Q: What does DFT (r2SCAN) give for Nb_Si substitutional defect at a 90° Shockley partial with C core in SiC (F-43m) (Burgers vector 1/6⟨112⟩, line along ⟨110⟩, glide plane (111), core structure: glide set, with the double-period reconstruction, one defect per 12.3 Å of line)?
A: The nearest-neighbor distance of Nb in bulk, q = +1 is 2.02 Å and the Lowdin charge of Nb, bulk defect in charge state +1 is 1.21 e.